Computed values

Fe$_{4}$PdCo$_{2}$ in I4mm, No. 107
functional: DFT-PBEsol
mass density: 9.155 g cm⁻³
mean nearest-neighbour distance: 2.431 Å
a-axis lattice constant: 2.797 Å
c lattice constant: 20.76 Å
avg. NN distance at the Fe site (12 neighbors): 2.561 Å

Zn$_{6}$CdSe$_{7}$ in R3m, No. 160
functional: DFT-HSE06
bulk modulus K: 60 GPa

PtNi$_{3}$Co$_{4}$ in P2/m, No. 10
functional: DFT-r2SCAN
calculated energy gap: 0.0 eV

CuPd$_{6}$Nb in Amm2, No. 38, +3% (010) biaxial strain
functional: PET-OMAD-S (machine-learned potential)
strain-induced change in total energy: 25.25 meV/atom
mean biaxial stress (tension positive): 8.989 GPa

Hf3ZrO8 in I-42m, +1% biaxial strain in the (001) plane
functional: LAK
remark: doubtful
effective mass of electrons: 0.92 m_0

ReTa$_{4}$Se$_{10}$ in Cm, No. 8
functional: DFT-r2SCAN
near-Fermi-level density of states (DOS, window half-width ≈ 0.4 eV): 0.397 states/eV per atom

CdCoFe$_{14}$ in Cmmm, No. 65, +2.4% (001) biaxial strain
functional: DFT-r2SCAN
maximum first-shell bond length around iron: 3.161 Å
strain perpendicular to the (001) plane: -1.833 %

CH$_{3}$Cl$_{3}$Sn in Pnma, No. 62
functional: r2SCAN+D3(BJ)
maximum first-shell bond length around tin: 2.658 Å

L12 Pd$_{3}$Ti, -3% (111) biaxial strain
functional: DFT-PBEsol
near-Fermi-level density of states (DOS, window half-width ≈ 0.2 eV): 0.511 states/eV per atom
mean Fermi speed: 2.264 10⁵ m/s
strain-induced change in total energy: 39.03 meV/atom
mean biaxial stress (tension positive): -15.33 GPa

LiMnAu2 in Fm-3m, spins tetrahedral
functional: DFT-PBEsol
calculated energy gap: 0.0 eV

BiBaSeS in R3m, No. 160
functional: DFT-PBEsol
calculated energy gap: 0.0 eV

AlInS$_{3}$ in P6$_{3}$/mmc, No. 194, -2% (10-10) biaxial strain
functional: DFT-PBEsol
volume per atom: 20 Å³ per atom

Co3CuAl4 in P4/mmm, +2.4% uniaxial strain along [100]
functional: AM05
calculated energy gap: 0.0 eV

IrBaK$_{2}$O$_{5}$ in Immm, No. 71, 4 GPa
functional: CHGNet 0.3.0 (machine-learned potential)
volume per atom: 16 Å³ per atom

Ir2NiAg3 in C2/m
functional: DFT-HSE06
near-Fermi-level density of states (DOS, window half-width ≈ 0.2 eV): 0.500 states/eV per atom

Al4CO4 in Cmc21, +1% biaxial strain in the (001) plane
functional: DFT-r2SCAN
strain-induced change in total energy: 1.854 meV/atom
mean biaxial stress (tension positive): 2.566 GPa

Cu$_{2}$PbSiTe$_{4}$ in I222, No. 23
functional: TASK
effective mass of electrons: 0.28 m_0

Sc$_{7}$Ge$_{2}$Te$_{2}$ in Imm2, No. 44, +1.5% [001] uniaxial strain
functional: DFT-r2SCAN
volume per atom: 23 Å³ per atom

C$_{15}$H$_{7}$Cl$_{2}$N$_{4}$O$_{2}$ in P2$_{1}$/c, No. 14, 1 GPa
functional: r2SCAN+D3(BJ)
maximum first-shell bond length around oxygen: 1.236 Å
relative volume change: -5.048 %

Mo$_{3}$Se$_{5}$Te in Cm, No. 8
functional: GFN1-xTB (tight binding)
remark: doubtful: it relaxed to a cell whose proportions differ from the given one's by over 8%
effective mass of electrons: 0.95 m_0

orthorhombic Al$_{6}$Mn, ε = -2.25% along [001], all other strain components zero
functional: DFT-HSE06
near-Fermi-level density of states (DOS, window half-width ≈ 0.4 eV): 0.213 states/eV per atom
strain-induced change in total energy: 4.740 meV/atom
σ (uniaxial, tension positive): -4.726 GPa

CBr$_{4}$ in I-42m, No. 121
functional: rVV10
effective mass of electrons: 1.12 m_0

InGa3O6 in Cm
functional: TPSS
effective mass of electrons: 0.21 m_0

SnGeSi$_{2}$O$_{8}$ in P3, No. 143
functional: DFT-PBEsol
directional harmonic mean hole mass ⟨1/m$_{h}$*⟩⁻¹: 2.517 m_0